Computed values

Calculations on the (100) surface of CuInSiTe4 [I-4] with r²SCAN+rVV10 yield a surface energy of 0.49 J/m2.
With r2SCAN meta-GGA, we obtain for a (2 1 1)-oriented surface of ScTi3C4 [#221] a surface energy of 2.14 J/m2.
With r2SCAN meta-GGA, we obtain for a (1 1 0)-oriented surface of BFN [#225] a surface energy of 1.07 J/m2.
Calculations on a (0 0 1)-oriented surface of Co14Cu [#136] with r2SCAN meta-GGA yield a surface energy of 2.20 J/m2.
With r2SCAN meta-GGA, we obtain for a (10-13)-oriented surface of Hf4GaN2 [#194] a surface energy of 2.02 J/m2.
Calculations on a (2 1 0)-oriented surface of zinc germanate [#62] with r2SCAN meta-GGA yield a surface energy of 0.76 J/m2.
With r2SCAN meta-GGA, we obtain for the (102) surface of CsZn4As3 [P4/mmm] a surface energy of 0.33 J/m2.
Calculations on a (02-21)-oriented surface of Y9Ga5S21 [#146] with r2SCAN meta-GGA yield a surface energy of 0.72 J/m2.